Calculated properties

According to scalar-relativistic CCSD(T), an isolated S⁰–S⁰ atom pair (lowest-energy state found, classical scattering from the repulsive branch, as a function of c.m. collision energy) (remark: not checked against measurements) has a momentum-transfer cross section (at 100 eV) of 3.18 Å², a momentum-transfer cross section (at 300 eV) of 1.76 Å², a momentum-transfer cross section (at 1000 eV) of 0.773 Å² and a momentum-transfer cross section (at 3000 eV) of 0.327 Å².
At the transition-state theory on optB88-vdW//r²SCAN+rVV10 level, MoO2Cl2 adsorbed on a full inhibitor layer of acetic acid (bound by AcOH → C2H3O* + O* + ½ H2; 3.9 per nm²), less one molecule per cell, on bare Mo(110) surface (in-plane cell area 1.54 nm²) (remark: not checked against measurements; with estimated vibrations) shows a Arrhenius activation energy of molecular desorption (400 °C) of 2.18 eV, a log10 of the rate constant of molecular desorption in s⁻¹ (250 °C) of -2.9, a log10 of the rate constant of molecular desorption in s⁻¹ (400 °C) of 1.8 and a log10 of the rate constant of molecular desorption in s⁻¹ (550 °C) of 4.8.
At the r²SCAN+rVV10//rev-vdW-DF2 level, Cl abstraction from adsorbed cyclo[CH(SiCl)CHCHCHCH] giving adsorbed cyclo[CH(Si)CHCHCHCH] and adsorbed Cl on Ru/Si-terminated CsCl-type RuSi(110) (remark: not checked against measurements) shows a reaction energy (each species adsorbed separately) of 0.92 eV.
At the B2GP-PLYP-D3(BJ)//ωB97X-D3(BJ) level, the gas-phase electron-impact dissociative ionization AlCl2(NC4H8) + e⁻ → Cl⁺ + AlCl(NC4H8) + 2e⁻ (ligand: pyrrolidino) (remark: not checked against measurements) shows a thermochemical threshold energy at 0 K of 17.94 eV.
At the a collision-limit estimate on r²SCAN-D4//PBE0-D3(BJ) level, the gas-phase reaction LaCl3(PH3) → LaCl3 + PH3 (remark: not checked against measurements) shows a log10 of an upper bound on the high-pressure rate constant in s⁻¹ (200 °C) of 10.2, a log10 of an upper bound on the high-pressure rate constant in s⁻¹ (300 °C) of 11.4 and a log10 of an upper bound on the high-pressure rate constant in s⁻¹ (400 °C) of 12.2.
At the PBEsol on rescaled r²SCAN geometries level, a free-standing 2.3 nm thick (111) film of Al in Fm-3m (10 atomic layers, 300 K, current along [1-21]) (remark: not checked against measurements) shows a ballistic conductance per width of 35.6 G₀/nm, a ballistic conductance per cross-sectional area of 1.19 ×10¹⁵ S/m², a ratio to the bulk's ballistic conductance per area of 0.792 and a ratio to the bulk's conductivity (at the same constant relaxation time) of 0.656.
According to r²SCAN+rVV10, Pca2₁ Hf0.5Zr0.5O2 with 12.5% Tb on cation sites, compensated by vacancies on 3.12% of O sites (fully relaxed Hf14Zr14Tb4O62 supercell, one special quasi-random structure) (remark: not checked against measurements) has a Hill bulk modulus of 209 GPa and a Hill shear modulus of 90 GPa.
At the rev-vdW-DF2 level, OH_ad on the Si termination of tetragonal MoSi2(112) already bearing O adatoms at an areal density of 7.3 nm⁻² (slab cell with a surface area of 1.24 nm²) (remark: the surface itself rearranges; the layer rearranges into a lower form than its reference; the layer has a lower arrangement that the search missed; may include a further rebuilding of the surface) shows a shortest bond from adsorbate O to surface Si of 1.84 Å and a O-H bond length within the adsorbate of 0.98 Å.
According to rev-vdW-DF2//r²SCAN+rVV10, trifluoroacetylacetone (enol) adsorbed on bare anatase TiO2(101) (coverage 0.86 per nm², intact) (remark: not checked against measurements) has an adsorption energy (negative if bound) of -1.01 eV.
At the HSE level, the (211) twin boundary in rutile SnO2 (remark: from thin grains and few k-points, so it can be tenths of an eV off) shows a calculated band gap of 2.19 eV, a highest occupied level relative to the bulk valence band maximum of 0.58 eV and a lowest empty level relative to the bulk conduction band minimum of -0.13 eV.
At the HISS level, interstitial hydrogen close to the interface of o-Hf0.5Zr0.5O2(100) with amorphous SiO2 (4.1 Å into the orthorhombic Hf0.5Zr0.5O2 from interface 1, bonded to 1 O at charge +1, bonded to 1 Hf + 1 Zr at charge -1) (remark: one site in one model; the H stays a proton, with its electrons on the stack's own atoms; the same calculation in HSE06 missed its lab check) shows an effective correlation energy U (charge 0) of -2.73 eV.
According to B2GP-PLYP-D3(BJ)//ωB97X-D3(BJ), gaseous RhS2 (name: rhodium disulfide) (remark: not checked against measurements; a ground state's spin is unsure; a species has a lower, rearranged form) has an adiabatic ionization energy (the cation is rearranged) of 7.66 eV and a vertical electron affinity of 2.51 eV.
At the PBEsol on r²SCAN+rVV10 geometries level, Y in place of Zr paired with a vacancy of O at the 180° domain wall on (100) in polar orthorhombic (Pca21) ZrO2 (with the tetragonal pattern reversed and the polar layers in register, charge +1, defect at (0, 0, 0) and (0.25, -0.25, 0.25) of the non-polar parent's cell, 3-fold O site, one defect per 51 Å² of wall) (remark: not checked against measurements; the defect changes its form as the wall passes; a layer can be half reversed, so the wall's places are only nominal; the wall slides freely from some places; the wall is held partway through a step, so it depends on the defects' spacing; uncorrected for its images' field, which can attract the wall) shows a binding energy to the wall (positive if they attract) of 1.181 eV.
At the HSE06 on r²SCAN+rVV10 geometries level, the Mg-on-Li substitutional defect at the 180° ferroelectric domain wall parallel to (11-20) in R3c LiNbO3 (Y-type domain wall, defect charge +1, position (0.25, 0.25, 0.25) referred to the paraelectric parent's rhombohedral cell, one defect per 82 Å² in the wall plane) (remark: not checked against measurements; uncorrected for its images' field, which can attract the wall) shows a barrier for the wall to step through the defect (easier direction) of 0.445 eV, a barrier for the wall to step through the defect (harder direction) of 0.503 eV, a highest overall climb for the wall to pass the defect (easier direction) of 0.550 eV and a highest overall climb for the wall to pass the defect (harder direction) of 0.554 eV.
According to CCSD(T)//ωB97X-D3(BJ), the gas-phase dissociative electron attachment e⁻ + MoO(OMe) → Mo(OMe)⁻ + O (remark: not checked against measurements; some of this molecule's thresholds have a large triples correction) has a thermochemical threshold energy at 0 K of 6.10 eV.
At the r²SCAN+rVV10 level, the reaction O-H* + MoCp2H2 → O-MoH(C5H5)2* + H2 (MoCp2H2 = bis(cyclopentadienyl)dihydridomolybdenum) on methylated a-SiO2 slab modeling SiOCH, bearing 2.8 Si-CH3 groups and 1.4 OH groups per nm² (in-plane cell area 1.45 nm²) (remark: this method missed its lab check on barriers; one patch of a glass that a learned potential made; the slab may have a lower form) shows an activation barrier (from the adsorbed state) of 1.96 eV and a transition-state energy (relative to the separated reactants) of 1.07 eV.